Calculated properties

Task: estimate the PBEsol on rescaled r2SCAN geometries result for F bound to the Mo vacancy in AlMo$_{3}$ (Pm$\bar{3}$n) (F with 1 Al and 2 Mo neighbors, including Mo vacancy formation, chemical potentials from gaseous F$_{2}$ for F and the pure element for Mo) (remark: not checked against measurements).
Answer: solution energy without ZPE correction 1.48 eV and solution energy including r2SCAN zero-point energy 1.50 eV

Q: What does DFT-r2SCAN give for an O atom (neighbours Ga at 1.90 Å (which has 4 O), Ga at 1.94 Å (3 O), Zn at 1.97 Å (4 O), Zn at 2.12 Å (4 O); 2.9 Å from the defect) at interstitial H (charge -1; as H on metal; nearest metals Ga at 1.6 Å, Ga at 1.9 Å, Ga at 2.6 Å, Zn at 2.7 Å and Zn at 3.2 Å) in amorphous Ga-Zn oxide (Ga:Zn = 2:1) (remark: not checked against measurements; a learned potential made the glass; usually not the lowest form at this charge; without the cell's charged background, about 0.2 eV higher per unit of positive charge; with the core hole its sign may differ)?
A: The initial-state ΔBE(O 1s) vs. the O mean in the defect-free film is 0.40 eV and the initial-state O 1s core-level shift (CLS) from the same atom's binding energy in the pristine structure is 0.54 eV.

Task: estimate the transition-state theory on rev-vdW-DF2//r2SCAN+rVV10 result for the reaction C4H11O3Si* + H* → C4H10 + H2O3Si* at a full inhibitor layer of butyltrihydroxysilane (bound by Si(nBu)(OH)3 + NH2* → SiC4H11O3* + NH3; 3.4 per nm²) on a-Si$_{3}$N$_{4}$ with an areal density of 4.3 per nm² for NH$_{2}$ and 4.3 per nm² for NH (cell footprint 1.16 nm²) (remark: r2SCAN+rVV10 missed its lab check on layers' densities and losses; its edge-sharing tetrahedra may be unusually reactive; one patch of a glass that a learned potential made; the slab has a lower form).
Answer: Arrhenius activation energy in the forward direction at 250 °C 2.94 eV, lg(k$_{forward}$/s⁻¹) at 250 °C -16.1 and log10(k$_{rev}$/s⁻¹) at 250 °C -19.0

Q: What does rev-vdW-DF2 give for the reaction Ir(acac)(CO)2(g) → Ir(s) + 3/2 C2H4(g) + 4 CO(g) + 1/2 H2(g) (acac: acetylacetonate) (remark: this method missed its lab check, putting depositions too far uphill)?
A: The electronic reaction energy ΔE$_{r}$ is 4.80 eV, the free energy of reaction, ΔG$_{r}$, at 200 °C and a partial pressure of 1 bar for each gas is 0.73 eV, the free energy of reaction, ΔG$_{r}$, at 300 °C and a partial pressure of 1 bar for each gas is -0.02 eV and the free energy of reaction, ΔG$_{r}$, at 400 °C and a partial pressure of 1 bar for each gas is -0.76 eV.

Task: estimate the r2SCAN molecular dynamics result for a recoiling Al atom in Al2O3 (corundum structure, bonded to 6 O, 190-atom cell at 0 K, kicked about 3° off [0001], 46° from pointing at a bonded neighbour, on a line that passes 0.1 Å from the Al atom 2.6 Å ahead).
Answer: max. KE of any other atom (E$_{PKA}$ = 4.8 eV) 0.8 eV, max. KE of any other atom (E$_{PKA}$ = 8.29 eV) 1.9 eV, max. KE of any other atom (E$_{PKA}$ = 14.3 eV) 4.6 eV, max. KE of any other atom (E$_{PKA}$ = 17.2 eV) 6.3 eV, max. KE of any other atom (E$_{PKA}$ = 20.6 eV) 8.7 eV and max. KE of any other atom (E$_{PKA}$ = 24.8 eV) 12.2 eV

Task: estimate the transition-state theory on rev-vdW-DF2//r2SCAN+rVV10 result for the reaction IMe → C5H7N2* + H* (by C-H scission; IMe = 1,3-dimethylimidazol-2-ylidene) on bare Mo(110) slab (1.12 nm² surface unit cell, gas-phase pressure of 10 Pa) (remark: this method missed its lab check on sticking probabilities).
Answer: Arrhenius E$_{a}$ of the reaction from the adsorbed state at 250 °C 0.78 eV, log10 of the forward rate constant from the adsorbed state (s⁻¹) at 250 °C 5.3, log10(k$_{rev}$/s⁻¹) at 250 °C 1.3 and log10 of the reactive uptake coefficient at 250 °C 0.0

Q: What does DFT-HSE06 give for Al on N's site in a stack of amorphous HfO2 and amorphous SiO2 between TiN(001) electrodes with 1.7 more O per nm² (2.3 Å from the electrode's outer plane at interface 1 (with the amorphous HfO2), at a site bonded to 5 Ti, 8.6×10¹³ per cm²) (remark: one site in one model; the defect moves or rebonds away from this site; includes another atom's leaving its site; includes a wider rearrangement of the stack; a hybrid's energy for a metal is a doubtful reference; not checked against measurements)?
A: The formation energy at the electrode's Fermi level (against fcc Al and N2 molecules) is 3.50 eV.

Q: What does rev-vdW-DF2//r2SCAN+rVV10 give for the etch reaction ScF3(s) + 2 pyridine(g) → ScF3(py)2(g) (py = pyridine) of ScF$_{3}$ bulk (Pm-3m) (remark: only r2SCAN+rVV10 has a lab check's verdict)?
A: The overall reaction energy, normalised to the number of atoms removed is 0.77 eV.